Sr3Sc4O9 (space group R-3m) / PBEsol / mean electronic relative permittivity: 4.431 / long-wavelength refractive index (mean over directions): 2.105 / birefringence (extraordinary less ordinary index): 0.086
monoclinic Zn2CdTe3 (space group Cc) / PBEsol (remark: doubtful) / mean electronic relative permittivity: 9.098 / long-wavelength refractive index (mean over directions): 3.016
orthorhombic AlGa2In3P6 (space group Pmm2) / PBEsol (remark: doubtful) / mean electronic relative permittivity: 10.54 / mean lattice thermal conductivity at 300 K: 27.64 W/(m K) / mean lattice thermal conductivity at 300 K with a single isotope of each element: 28.01 W/(m K) / long-wavelength refractive index (mean over directions): 3.247
monoclinic BaNb2O6 (barium metaniobate) (space group C2/m) / r2SCAN / mean electronic relative permittivity: 3.891 / long-wavelength refractive index (mean over directions): 1.973
rhombohedral GaInAg2O4 (space group R-3m), superlattice with a 1 + 1 repeat / PBEsol (remark: doubtful) / mean electronic relative permittivity: 6.082 / mean lattice thermal conductivity at 300 K: 12.19 W/(m K) / lattice thermal conductivity across the c axis at 300 K: 11.83 W/(m K) / lattice thermal conductivity along the c axis at 300 K: 12.92 W/(m K) / mean lattice thermal conductivity at 300 K with a single isotope of each element: 12.29 W/(m K) / long-wavelength refractive index (mean over directions): 2.466
orthorhombic Zn3Se2Te (space group Imm2) / PBEsol (remark: doubtful) / mean electronic relative permittivity: 8.088 / long-wavelength refractive index (mean over directions): 2.844
monoclinic VOCl2Br (space group C2/m) / r2SCAN (remark: doubtful) / mean electronic relative permittivity: 7.608 / long-wavelength refractive index (mean over directions): 2.758
chalcopyrite silver aluminum diselenide, at a pressure of 2 GPa / PBEsol (remark: doubtful) / mean electronic relative permittivity: 7.373 / long-wavelength refractive index (mean over directions): 2.715 [measured: AgAlSe2 (chalcopyrite, I-42d) at ambient pressure: refractive index = 2.47]
tetragonal K2RbNaOI2 (space group I4mm) / N12 / mean electronic relative permittivity: 3.011 / long-wavelength refractive index (mean over directions): 1.735
orthorhombic AuLaOS (space group Cmme) / PBEsol (remark: doubtful) / mean electronic relative permittivity: 9.358 / mean lattice thermal conductivity at 300 K: 4.177 W/(m K) / mean lattice thermal conductivity at 300 K with a single isotope of each element: 4.182 W/(m K) / long-wavelength refractive index (mean over directions): 3.059
RbMgCl3 (space group Pm-3m), -0.5% biaxial strain in the (110) plane / AK13 / mean electronic relative permittivity: 2.390 / long-wavelength refractive index (mean over directions): 1.546
Fr2Rb6TeSe3 (space group Fmm2) / PBEsol / mean electronic relative permittivity: 3.623 / long-wavelength refractive index (mean over directions): 1.903